DFT results

| Formula | Space group | System | Theory | Lowest optical phonon at the zone centre (negative if imaginary) [cm⁻¹] |
|---|---|---|---|---|
| rhombohedral Nb₃Mo₃CoAg | R3 | - | MACE-MPA-0 (machine-learned potential) | 98.50 |
| hexagonal WMoS₂Se₂ | P6̄m2 | - | PET-OMat-S+D3(BJ) (machine-learned potential) | 27.53 |
| rhombohedral Li₃AgCl₄ | R3̄m | - | SevenNet-l3i5+D3(BJ) (machine-learned potential) | 50.64 |
| cubic LiZrPt₂ | Fm3̄m | at 6 GPa | GGA-PBEsol | 104.5 |
| cubic GeTiO₃ | Pm3̄m | - | MACE-MPA-0 (machine-learned potential) | -269.7 |
| B2 MgAg | Pm-3m | +1.5% uniaxial strain along [110] | PBE+SOC | 210.0 |
| Tl2TeCl6 | Fm-3m | - | PET-MAD-S 1.6 (machine-learned potential) | -41.57 |
| carbon | - | freestanding sheet, uniaxial strain of +2% in the sheet plane, transverse to the shortest primitive vector, no Poisson relaxation | GGA-PBEsol | 875.8 |
| orthorhombic Pb₂SbVO₆ | Amm2 | - | GGA-PBE | -78.82 |
| hexagonal Hf₃V₂Al₃ | P6₃/mcm | - | MACE-MPA-0 (machine-learned potential) | 10.83 |
| monoclinic InSe | C2/m | - | rev-vdW-DF2 | 51.63 |
| GaAl2P2Sb | Imm2 | - | PET-OMat-S (machine-learned potential) | 69.34 |
| WSSe | - | freestanding sheet, isotropic in-plane strain of +1% | SevenNet-0 (machine-learned potential) | 132.3 |
| trigonal ordered Sn₀.₂₅Si₀.₇₅ | P3m1 | +3.6% strain along the [11̄00] axis, no transverse cell relaxation | r²SCAN | 76.33 |
| alpha-stannous oxide | - | - | r²SCAN+D3(BJ)-ATM | 115.8 |
| tetragonal InGa₂P₂Sb | I4̄m2 | - | PET-OMat-S (machine-learned potential) | 60.60 |